Calculations on MgS2O7 [P-1] with r²SCAN yield a high-frequency edge of the phonon DOS of 1382 cm⁻¹, a highest zone-center longitudinal optical phonon frequency of 1382 cm⁻¹, a mean phonon frequency of 540 cm⁻¹, a Debye temp. (from avg. phonon frequency) of 1036 K, a maximum phonon gap width Δω_max of 234 cm⁻¹ and a zero-point vibrational energy of 100.4 meV atom⁻¹.
With r²SCAN, we obtain for Bi₂HfMgO₆ [R3] a c_v at 298 K of 0.284 J/(g K).